Calculated properties

According to ωB97M-V//r²SCAN+rVV10, the reaction O-H* + MoOF4 → O-MoOF3* + HF on amorphous SiO2 with 4.1 OH per nm² (1.45 nm² cell) (remark: r2SCAN+rVV10 missed its lab check on barriers; one patch of a glass that a learned potential made; the slab has a lower form) has an activation barrier relative to the adsorbed state of 0.60 eV and an apparent barrier (transition state vs. separated reactants) of -0.43 eV.

At the r²SCAN+rVV10 level, the reaction Ga(C2H5)2* → GaC2H5* + H* + C2H4(g) (β-hydride elimination; the group's β H atom goes to a surface Si atom that is three or more bonds from its site) at the two atoms of one dimer (Si-Ga(C2H5)2 and Si-H) on Si(001)-(2×1) with no spectator adsorbates around the reaction site (2.36 nm² cell) (remark: not checked against measurements; the surface rearranged as it relaxed) shows a reaction barrier referenced to the starting point of the path of 0.42 eV and a reverse barrier from the adsorbed products of 0.77 eV.